Task: estimate the SevenNet-l3i5 (machine-learned potential) result for CoRh2Ni (space group I-4m2).
Answer: volume 12.7 Å³ per atom

Q: What does DFT-LDA give for phosphonium bromide (space group P4/nmm)?
A: The volume is 11.5 Å³ per atom.

Task: estimate the HISS+SOC result for ordered TiSi0.5Ge1.5 (space group Amm2).
Answer: volume 15.2 Å³ per atom

Task: estimate the HSE06 hybrid DFT result for Ag2HgPbTe4 (space group I-42m).
Answer: volume 34.8 Å³ per atom

Task: estimate the SevenNet-l3i5 (machine-learned potential) result for BiScO2S (space group P4mm).
Answer: volume 18.1 Å³ per atom

Task: estimate the PET-OMat-S (machine-learned potential) result for SrSiP2 (space group I-42d).
Answer: volume 23.2 Å³ per atom

Q: What does r2SCAN meta-GGA give for SrZnSi (space group P63/mmc)?
A: The volume is 23.8 Å³ per atom.

Task: estimate the GGA-PBEsol result for CuCNTe (space group P63mc).
Answer: volume 23.0 Å³ per atom

Q: What does GGA-PBEsol give for Al2AsSbO8 (space group Cmmm)?
A: The volume is 9.7 Å³ per atom.

Q: What does GGA-PBEsol give for AuIrS2 (space group R-3m)?
A: The volume is 18.8 Å³ per atom.

Q: What does GFN1-xTB (tight binding) give for Sn2Si3Ge3 (space group Pm)?
A: The volume is 25.1 Å³ per atom.

Q: What does SevenNet-l3i5 (machine-learned potential) give for Ba2Ga2O5 (space group C2/m)?
A: The volume is 15.6 Å³ per atom.

Q: What does PBEsol+D3(BJ) give for In2AlN3 (space group P3m1) (at 5 GPa)?
A: The volume is 13.0 Å³ per atom.

Task: estimate the SevenNet-0 (machine-learned potential) result for Ta2V3 (space group Fmmm) (at 12 GPa).
Answer: volume 14.4 Å³ per atom

Task: estimate the r2SCAN meta-GGA result for NbRu7 (space group Cmm2).
Answer: volume 14.0 Å³ per atom

Task: estimate the HSE06 hybrid DFT result for ZrNb2WP4 (space group Pmm2).
Answer: volume 15.9 Å³ per atom

Q: What does PET-OMat-S (machine-learned potential) give for BaGa (space group R-3m) (uniaxial strain ε = -1.5% along [11-20])?
A: The volume is 39.8 Å³ per atom.

Q: What does r2SCAN meta-GGA give for Ti3Ru2In3 (space group P-62m)?
A: The volume is 17.6 Å³ per atom.

Task: estimate the rMS-RPBEl result for AgSc3As2Se2 (space group P-4m2).
Answer: volume 28.8 Å³ per atom

Q: What does MACE-MPA-0 (machine-learned potential) give for cobalt monosilicide (space group Immm)?
A: The volume is 11.3 Å³ per atom.

Task: estimate the DFT-LDA result for MgLaPd2Ge (space group I-4m2).
Answer: volume 19.3 Å³ per atom

Q: What does r2SCAN+D3(BJ)-ATM+SOC give for BeCdZn2Te4 (space group R3m)?
A: The volume is 28.3 Å³ per atom.

Q: What does r2SCAN-L give for Ca6Ni3Pd2Rh (space group Immm)?
A: The volume is 20.5 Å³ per atom.

Q: What does LAK give for L21 HfNi2Al?
A: The volume is 14.2 Å³ per atom.